DFT results

Crystal & Space group & System & Functional & Remark & Result \\
\hline
reaction step from RhCl(CO)2* and AlH3* to AlH3Cl* and Rh(CO)2* on the Rh(111) facet & - & - & RPBE//rev-vdW-DF2 & - & activation barrier with respect to the separately adsorbed reactants 0.90 eV \\
cubic diamond (carbon) & - & B_C, electrically neutral, paramagnetic with 1 unpaired e⁻ & PBEsol & its small supercell probably lowers the symmetry; rough, as its electronic state depends on the k-points; the force constants are rough; sensitive to a small gap between the defect's levels & harmonic boron–carbon stretch constant for the 2 closest carbon atoms 8.1 eV/Å²; B–C stretching force constant for the 3rd nearest C atom 9.9 eV/Å²; bond-stretching force constant k between B and its 4th closest C atom 13.3 eV/Å² \\
the gas-phase ion-pair formation e⁻ + GaFI → GaI⁺ + F⁻ + e⁻ & - & - & CCSD(T)//ωB97X-D3(BJ) & not checked against measurements & thermochemical threshold at 0 K 9.02 eV \\
InMg3 & P6_3/mmc & structure optimized with r2SCAN & r2SCAN & - & (ρ₀λ)_a, constant mean free path 10.7 ×10⁻¹⁶ Ω m²; ρ₀λ product along c (constant mean free path approximation) 10.0 ×10⁻¹⁶ Ω m²; ρ×λ figure of merit (constant mean free path, from the isotropic average of the conductivity tensor) 10.5 ×10⁻¹⁶ Ω m² \\